Task: estimate the DFT (r2SCAN) result for Cu2HgSiTe2S2 (C2).
Answer: rms displacement at 298 K (Cu, a) 0.132 Å, rms displacement at 298 K (Cu, b) 0.131 Å, rms displacement at 298 K (Cu, c) 0.132 Å, rms displacement at 298 K (Hg, a) 0.139 Å, rms displacement at 298 K (Hg, b) 0.139 Å and rms displacement at 298 K (Hg, c) 0.147 Å

Task: estimate the r²SCAN+rVV10 result for Mg2HgSe3 (Cc, No. 9).
Answer: rms displacement at 298 K (Mg, a) 0.133 Å, rms displacement at 298 K (Mg, b) 0.132 Å, rms displacement at 298 K (Mg, c) 0.132 Å, rms displacement at 298 K (Hg, a) 0.171 Å, rms displacement at 298 K (Hg, b) 0.175 Å and rms displacement at 298 K (Hg, c) 0.176 Å